Calculated properties

2nd TS for Si-N cleavage with HF2⁻(aq) as the etching species and the Si(NH2)3-N(CH3)2 cluster standing in for SiCN, 3 further explicit waters, etchant at 1 mol/L, associative path; at this point: Si-N breaks | B3LYP-D4/C-PCM | Si-N distance (bond to the leaving group) 2.573 Å | magnitude of the imaginary frequency 48 cm-1
electron-impact ion-pair formation from gas-phase InFBr giving InF⁺ and Br⁻ | CCSD(T)//ωB97X-D3(BJ) (remark: not checked against measurements) | thermochemical threshold energy at 0 K 7.98 eV
IrAl [Pm-3m], free-standing 2.33 nm thick (110) film, 11 atomic layers, 300 K, current along [1-10] | PBEsol + non-self-consistent spin-orbit coupling on rescaled r²SCAN geometries (remark: not checked against measurements) | ballistic conductance per width 7.44 G₀/nm | ballistic conductance per cross-sectional area 0.248 ×10¹⁵ S/m² | ratio to the bulk's ballistic conductance per area 0.808 | ratio to the bulk's conductivity (at the same constant relaxation time) 0.603
reaction Rh(acac)(cod)* → Rh(cod)* + acac* on Rh(111) precovered with 0.6 acac per nm², 1.57 nm² cell, acac: acetylacetonate, cod: 1,5-cyclooctadiene | harmonic transition-state theory on RPBE//rev-vdW-DF2 (remark: DFT didn't follow the whole path; may be too fast, as any rise to the separated fragments isn't counted) | log10 of the reaction probability per collision from the gas (300 °C, if the layer doesn't block it) -13.9
the reaction SiClI* → SiCl* + I* on Ni/Si-terminated NiSi(111) | optB88-vdW//rev-vdW-DF2 (remark: the same calculation in rev-vdW-DF2 missed its lab check; the surface itself rearranges; a bond is so stretched that an adsorbate may be little more than its pieces; the saddle has no imaginary mode on a rigid slab; the barrier may be too low, as DFT didn't follow the whole path) | activation barrier from the adsorbed reactant 0.04 eV
ZnInGaO4 [R3m], vacancy on O's site, ordered model, (3 Ga + 1 Zn)-coordinated O site, charge +2, no free-carrier scattering, 1e20 defects/cm³, averaged over directions | HSE06 (partly with r²SCAN force constants) + T-matrix and Boltzmann transport (remark: the same calculation in r2SCAN missed its lab check on dopants that give free carriers; the defect's scattering is probably a little low; the change in the bonds probably reaches beyond the atoms calculated; the real, disordered material conducts heat much less well; probably a little high, from the phonon mesh; a lower structure may have been missed; this charge state may not be the stable one) | reduction of the lattice thermal conductivity at 300 K 19 % | added thermal resistivity at 300 K 9.5 m K/kW
silicon (Si), (Co_{i} + C_{Si}) complex, charge 0, C2v symmetry, local vibrational mode: the 3rd highest of 3 found about its light atoms | HSE06 at r²SCAN's lattice (remark: further local modes may be missing) | harmonic wavenumber (64-site cell, one k-point) 618 cm-1
charge-compensated Mg-doped tetragonal HfO2 (P42/nmc) with Mg on 3.12% of cation sites and vacancies on 1.56% of O sites, clamped to the polar phase's (001) plane at -1% biaxial strain, in its own lowest orientation, one quasi-random Hf31MgO63 cell | LDA (remark: not checked against measurements; the tetragonal cell is distorted, and is tetragonal only on average) | shortest edge of the pseudocubic cell 4.925 Å | middle edge of the pseudocubic cell 5.071 Å | longest edge of the pseudocubic cell 5.122 Å
amorphous SiO2 with 4.1×10¹⁴ OH/cm², reaction O-[C3H9Si]* + HfCp2Cl2 → O-Hf(C5H5)2Cl* + [C3H9Si]Cl (HfCp2Cl2 = dichlorobis(cyclopentadienyl)hafnium) at a full inhibitor layer of (dimethylamino)trimethylsilane (bound by SiMe3(NMe2) + H* → SiC3H9* + C2H7N; 2.8 per nm²), 1.45 nm² cell, gas at 10 Pa | transition-state theory on rev-vdW-DF2//r²SCAN+rVV10 (remark: not checked against measurements; a higher saddle may lie on the way; one patch of a glass that a learned potential made; the slab has a lower form; with estimated vibrations) | log10 of the net rate per site in s⁻¹, ignoring competing reactions (150 °C) -30.6 | log10 of the net rate per site in s⁻¹, ignoring competing reactions (250 °C) -25.3 | log10 of the net rate per site in s⁻¹, ignoring competing reactions (350 °C) -21.8
the reaction (CH3)2NNH2* → CH3N(CH2)NH2* + H* on Ru(0001) | harmonic transition-state theory on RPBE//rev-vdW-DF2 | log10 of the forward rate constant in s⁻¹ (200 °C) 6.5 | log10 of the forward rate constant in s⁻¹ (300 °C) 7.6 | log10 of the forward rate constant in s⁻¹ (400 °C) 8.3 | log10 of the backward rate constant in s⁻¹ (300 °C, per site at unit coverages) 4.3 | log10 of the reaction probability per collision from the gas (300 °C) -6.6
AlN [P63mc], ordered alloy with B on 1 of 6 Al sites, wurtzite structure, neutral Al5BN6 cell of symmetry P31m, in tension along [0001], other stresses relaxed | HSE06 on r²SCAN geometries (remark: on a coarse k-mesh that may miss the band edges) | band gap (from the highest filled to the lowest empty level, so zero if the guest adds carriers, at r2SCAN's highest stress) 5.17 eV
ethylenediamine-assisted hydrolysis of the Ge–Si bond in Ge(SiH3)(OH)2-SiH3 (SiGe cluster model) in aqueous solution, 3 further explicit waters, etchant at 1 mol/L, associative path | r²SCAN-D4/SMD//B3LYP-D4 (remark: this method missed its lab check; the change with temperature is unreliable; ωB97M-V's barriers for Ge and SiGe are far above those from measured etch rates) | log10 of the Eyring rate per bond in s⁻¹ (80 °C, 1 mol/L of etchant) -2.0